Simulation summary

[r2SCAN] cubic Co₄MnSe₈ [F4̄3m, cubic]: Co-projected mean phonon frequency = 211 cm-1, Mn-projected mean phonon frequency = 204 cm-1, Se-projected mean phonon frequency = 160 cm-1
[r2SCAN] tetragonal CdCu₂Se₄Si [I4̄2m, tetragonal]: Cu-projected mean phonon frequency = 115 cm-1, Cd-projected mean phonon frequency = 95 cm-1, Si-projected mean phonon frequency = 348 cm-1, Se-projected mean phonon frequency = 159 cm-1
[r2SCAN] YGaIrO6 [P-31c]: Y-projected mean phonon frequency = 159 cm-1, Ga-projected mean phonon frequency = 222 cm-1, Ir-projected mean phonon frequency = 204 cm-1, O-projected mean phonon frequency = 452 cm-1
[r2SCAN+rVV10] hexagonal Bi₅La₃Mg [P6₃/mcm, hexagonal]: La-projected mean phonon frequency = 91 cm-1, Mg-projected mean phonon frequency = 173 cm-1, Bi-projected mean phonon frequency = 69 cm-1
[r2SCAN] cubic AlCoRuTi [F4̄3m, cubic]: arithmetic mean of the phonon frequencies = 254 cm-1, Debye temperature from the mean phonon frequency = 488 K, maximum phonon gap width Δω_max = 26 cm-1, vibrational zero-point energy = 47.3 meV per atom, specific heat at constant volume at 298 K = 0.372 J/g·K
[r2SCAN] Cs2HgF4 [I4/mmm]: Cs-projected mean phonon frequency = 59 cm-1, Hg-projected mean phonon frequency = 96 cm-1, F-projected mean phonon frequency = 177 cm-1
[r2SCAN] rhombohedral HfO₆Sr₄ [R3̄c, rhombohedral]: Sr-projected mean phonon frequency = 140 cm-1, Hf-projected mean phonon frequency = 161 cm-1, O-projected mean phonon frequency = 356 cm-1
[r2SCAN] Ca2Si [Fm-3m]: Ca-projected mean phonon frequency = 156 cm-1, Si-projected mean phonon frequency = 215 cm-1